Computed values

Crystal, System, Theory, Remark, Result
"Si(100)-(2×1) slab fully H-capped at the dimers, one H per dimer atom", "etch step (*Si)Si(OH)3 + H2O(g) + H2O(g) → *SiH + H2O(g) + Si(OH)4(g) (H2O breaking the last Si-Si back bond, with a second H2O as the proton's relay; once the site has reacted with 2 H2O), 1.18 nm² cell", ωB97M-V//r2SCAN+rVV10 with a CCSD(T) cluster correction, not checked against measurements, "E_ads of both molecules together before reaction (negative if bound) -0.93 eV; E_rxn, isolated reactants to isolated products -1.10 eV; ΔE_rxn (separated reactants → adsorbed products, before desorption) -1.85 eV; desorption energy (E_des) of both product molecules 0.75 eV"
β-Si3N4(0001) with 6.0 Si-H and 6.0 NH per nm², "etch step (*N)2(*NH)SiH + HF(g) + HF(g) → (*N)2(*NH)SiF + HF(g) + H2(g) (HF replacing H, with a second HF as the proton's relay), 1.50 nm² cell", HSE06-D3(BJ)//r2SCAN+rVV10, not checked against measurements, energy of co-adsorption of both molecules prior to reaction (exothermic negative) -0.95 eV; E(separated products) − E(separated reactants) -1.42 eV; ΔE (separated reactants → adsorbed products) -1.86 eV; combined desorption energy of the two volatile products 0.44 eV